Simulation summary

| formula | space group | case | functional | remark | calculated band gap [eV] |
|---|---|---|---|---|---|
| Ir3Pd9Al8Bi4 | P-42m | - | DFT (r2SCAN) | - | 0.0 |
| Pa3AsN4 | No. 166 | - | DFT (r2SCAN) | without spin-orbit coupling | 0.1 |
| La3Ga5GeO14 | No. 150 | - | G0W0 with spin-orbit coupling | - | 5.8 |
| Rb3MnRh2Sn4O14 | No. 2 | - | DFT (r2SCAN) | - | 1.2 |
| Y4TaN5 | No. 79 | - | r2SCAN+rVV10 | - | 0.0 |
| MgNi2Ge2 | P-3m1 | - | hybrid DFT (HSE06) | - | 0.0 |
| NiTi8O18 | C2/m | - | hybrid DFT (HSE06) | - | 2.2 |
| RbB4CN3 | Cmcm | start: r²SCAN | GW (G0W0@r2SCAN) | - | 2.9 |
| Sr2TiGeO6 | P4/mmm | - | DFT (r2SCAN) | - | 2.9 |
| Ti4Pt2B9 | P3m1 | no spin | DFT (r2SCAN) | - | 0.0 |
| K2CuCl3 | No. 62 | - | hybrid DFT (HSE06) | - | 4.1 |
| (H3O)3(NO2)(NO3)4 | No. 173 | - | hybrid DFT (HSE06) | - | 4.0 |